Simulation summary

When the (11-20) surface of NiAuAgIn2 (P3m1) (8.8 Å film) is calculated with optB86b-vdW (remark: doubtful), the density of states within about 0.2 eV of the Fermi energy is 0.528 states/eV per atom.
When a FeSrB(100) slab (P4/nmm) (5.5 Å thick layer) is calculated with optB88-vdW, the density of states within about 0.2 eV of the Fermi energy is 0.901 states/eV per atom, the spin polarization ratio near the Fermi energy is -32.15 % and the largest atomic spin magnetic moment is 1.010 μB.
We ran HSE06 on AgAuPdCa (I$\bar{4}$m2) and found that its density of states within about 0.2 eV of the Fermi energy is 0.221 states/eV per atom and its average Fermi velocity is 10.43 10⁵ m/s.
When the (10-11) surface of Ti2Au2C (R-3m) (7.9 Å film) is calculated with HISS (remark: doubtful), the density of states within about 0.2 eV of the Fermi energy is 0.485 states/eV per atom.
When the (0001) surface of VCo3Ni3 (P63/m) (10.0 Å film) is calculated with r²SCAN+rVV10 (remark: doubtful), the density of states within about 0.2 eV of the Fermi energy is 0.775 states/eV per atom, the spin polarization ratio near the Fermi energy is -51.78 % and the largest atomic spin magnetic moment is 1.977 μB.
When Ag4Cu3 (C2/m) is calculated with HISS, the density of states within about 0.2 eV of the Fermi energy is 0.206 states/eV per atom.
When Ta5Mo4Ni (P4/mmm) is calculated with r²SCAN+rVV10, the density of states within about 0.2 eV of the Fermi energy is 0.727 states/eV per atom.
We ran HSE06 on a NbTa$_{2}$TiC$_{4}$(110) slab (P4mm) (8.8 Å thick layer) and found that its density of states within about 0.2 eV of the Fermi energy is 0.244 states/eV per atom.
When the (110) surface of CoNi2Zn (P4/mmm) (3.6 Å film) is calculated with PBEsol, the density of states within about 0.2 eV of the Fermi energy is 0.877 states/eV per atom, the spin polarization ratio near the Fermi energy is -64.20 % and the largest atomic spin magnetic moment is 1.849 μB.
When an AuNiY(001) slab (P2$_{1}$/c) (10.3 Å thick layer) is calculated with LDA, the density of states within about 0.2 eV of the Fermi energy is 0.677 states/eV per atom.
When an ordered SrNi$_{2}$Ge$_{0.5}$Si$_{0.5}$(10$\bar{1}$0) slab (P$\bar{3}$m1) (3.5 Å thick layer) is calculated with HSE06 (remark: doubtful), the density of states within about 0.2 eV of the Fermi energy is 0.650 states/eV per atom.
When a Pd$_{2}$YbSi(010) slab (Pnma) (6.9 Å thick layer) is calculated with r²SCAN, the density of states within about 0.2 eV of the Fermi energy is 2.461 states/eV per atom.
We ran PBEsol on the (100) surface of Cu2GeSeTe2 (Imm2) (8.5 Å film) (remark: doubtful) and found that its density of states within about 0.2 eV of the Fermi energy is 0.518 states/eV per atom.
When a SnPd$_{2}$U$_{2}$(100) slab (P4/mbm) (3.7 Å thick layer) is calculated with PBEsol, the density of states within about 0.2 eV of the Fermi energy is 2.515 states/eV per atom, the spin polarization ratio near the Fermi energy is 52.59 % and the largest atomic spin magnetic moment is 2.195 μB.
We ran HSE06+D3(BJ) on a 2D sheet of Nb$_{2}$PtS$_{4}$Se$_{2}$ (C2/m) (1-layer) and found that its density of states within about 0.2 eV of the Fermi energy is 0.127 states/eV per atom.
When the (010) surface of SrCuMnSe3 (P21/m) (7.8 Å film) is calculated with PBEsol, the density of states within about 0.2 eV of the Fermi energy is 0.311 states/eV per atom, the spin polarization ratio near the Fermi energy is 99.23 % and the largest atomic spin magnetic moment is 3.568 μB.